Computed values

compound & space group & case & experiment & method & remark & result \\
\hline
Sb2SeTe2 & R3m & - & - & PET-OMAD-S+D3(BJ) (machine-learned potential) & - & E_f -0.15 eV atom⁻¹ \\
InGaSc2O6 & Cm & - & - & GGA-PBE & doubtful: it includes the strain energy of another functional's geometry & E_f -2.53 eV atom⁻¹ \\
GaAl3N4 & Pmn21 & (100) surface, 7.8 Å film & - & GGA-PBEsol & - & γ_surf 2.29 J/m² \\
Li3Sb & Fm-3m & (110) surface, 4.6 Å film & - & GGA-PBEsol & - & γ_surf 0.58 J/m² \\
Zn3SSeTe & P3m1 & point defect V_{S}^0, +0.75% biaxial strain in the (0001) plane of the ordered structure, 24-atom supercell, referenced to the pure elements & - & GGA-PBEsol & doubtful: it includes the strain energy of another functional's geometry & E_f 3.45 eV \\
Al4HfZrC5 & Cm & Ge substituting for Al (site 2 of 4), 1 in 12 & - & RPBE & doubtful: it includes the strain energy of another functional's geometry & substitution energy E_sub 0.84 eV \\
CaF2-type NiSi2(111) slab & - & 12.4 Å thick layer & - & PET-OMat-S (machine-learned potential) & - & γ_surf 1.11 J/m² \\
BaTe & - & (110)-oriented film, approx. thickness 10 Å, Pb instead of the outermost Ba & - & GGA-PBEsol & - & ionization potential (IP) 5.32 eV \\
CoFe & Cmmm & - & CoFe (Pm-3m): ordered moment = 2.8 μB (for Fe, ordered alloy, approximate, neutron diffraction and magnetization) & GGA-PBE & - & density of states within about 0.2 eV of the Fermi energy 0.925 states/eV per atom; degree of spin polarisation around E_F -66.31 %; maximum local spin moment 2.514 μ_B \\
Re2S3Se & Pm & point defect Cl_{Se}, on 1 of 4 sublattice sites & - & PET-MAD-S 1.6 (machine-learned potential) & doubtful: it includes the strain energy of another functional's geometry & substitution energy E_sub 0.21 eV \\
TiSiC2 & P3m1 & - & - & r2SCAN meta-GGA & - & calculated largest eigenvalue gap in the neighborhood of the Fermi level 1.445 eV; calculated energy separation between the highest filled and lowest empty states 1.445 eV \\
ZnSiN2 & R3m & - & - & MACE-MPA-0 (machine-learned potential) & - & volume per atom 10.9 A^3/atom \\
Tc & Fm-3m & - & Tc (hexagonal, P63/mmc): density = 11.5 g/cm³ (293.15 K) & GGA-PBE & - & unit-cell edge length a 3.869 Å; mass density 11.22 g/cm^3; mean nearest-neighbor separation 2.736 Å; smallest interatomic separation 2.736 Å \\
iridarsenite (IrAs2) & - & (010) slab, 6.1 Å thick layer & - & GGA-PBEsol & - & γ_surf 1.48 J/m² \\
NbMoS4 & Cm & - & - & r²SCAN+D3(BJ) & - & mean interlayer d-spacing 6.006 Å \\
WMoTe4 & C2/m & nanosheet, 1L & - & RPBE & - & electron affinity 3.55 eV \\
Hf2SeS3 & P-3m1 & - & - & r²SCAN+rVV10 & - & E_f -1.80 eV atom⁻¹ \\
MnFePBr & Pmm2 & - & - & rVV10 & - & calculated bandgap 0.00 eV \\
Mg2SnS3 & Immm & point defect V_{S}^0 (site 2 of 2), 30-atom host supercell, chemical potentials taken from the elemental phases & - & GGA-PBE & doubtful: it includes the strain energy of another functional's geometry & E_f 2.90 eV \\
PbCdSSe & R3m & (11-20) surface, 8.0 Å film & - & GGA-PBEsol & - & electron affinity 3.43 eV \\
β-NiAl & - & point defect In_{Al}, on 1 of 16 sublattice sites & - & DFT-LDA & - & unit-cell edge length a 2.855 Å; mean distance between the dopant and its 8 nearest neighbours 2.551 Å; per-atom volume change ΔV/V_0 1.830 % \\
AgCuAu2Sn2(100) slab & Immm & 4.0 Å thick layer & - & GGA-PBE & - & γ_surf 0.60 J/m² \\
LiSbS3 & R3c & neutral S vacancy, 30-atom cell & - & GGA-PBEsol & - & average outward displacement of the defect's nearest neighbors 0.108 Å; max. displacement of host atoms 0.482 Å \\
MnRuP2 & P2_1/m & - & - & GGA-PBEsol & - & volume per atom 12.0 A^3/atom \\
Ga5PAs2Sb2 & R3m & (11-20) surface, 4.1 Å film & - & GGA-PBEsol & - & ionization potential (IP) 5.12 eV \\
TiSnS2Te2 & P3m1 & - & - & GGA-PBEsol & doubtful & density of states within about 0.4 eV of the Fermi energy 0.416 states/eV per atom \\
LaAgZnAs2 & P3m1 & - & - & GGA-PBEsol & - & E_f -0.68 eV atom⁻¹ \\
CePd2Ga2 & P4/nmm & - & - & GGA-PBEsol & doubtful & density of states within about 0.2 eV of the Fermi energy 1.950 states/eV per atom \\
HfTiO4 & C2/m & Ta substituting for Hf, 1 in 6 & - & GGA-PBEsol & doubtful & net spin magnetisation per cell 0.352 μ_B; maximum local spin moment 0.110 μ_B \\
Pt2GeSi & P4mm & neutral Si-on-Ge antisite, 32-atom cell & - & RPBE & - & density of states within about 0.4 eV of the Fermi energy 0.187 states/eV per atom \\
Zr4Si5Ge3 & Cm & - & - & GGA-PBEsol & - & density of states within about 0.4 eV of the Fermi energy 0.260 states/eV per atom; excess enthalpy over a mechanical mixture of Cmcm ZrGe2 and Cmcm ZrSi2 11.67 meV atom⁻¹ \\
AgAl3 & P2/c & (001) surface, 12.1 Å film & - & r2SCAN meta-GGA & - & γ_surf 0.79 J/m² \\